{"formula": "amorphous InGaZnO4", "case": "O atom (bonded to 1 In, 2 Ga and 1 Zn; 2.69 Å from the defect) at an O vacancy holding one H (charge -1; as H on metal; the missing O was bonded to 2 Ga and 1 Zn; nearest metals Ga at 1.9 Å, Zn at 2.1 Å, Ga at 2.7 Å, Ga at 3.1 Å and Zn at 3.4 Å)", "xc": "r2SCAN", "remark": "not checked against measurements; a learned potential made the glass; it may ionize in a larger cell; metals trap two of the electrons, and in HSE06 such forms are almost never as stable as charge +1; without the cell's charged background, about 0.2 eV higher per unit of positive charge; with the core hole its sign may differ", "initial-state chemical shift of the O 1s binding energy from its mean in the defect-free film [eV]": 0.42, "defect-induced initial-state shift in the O 1s binding energy of the same atom [eV]": 0.09}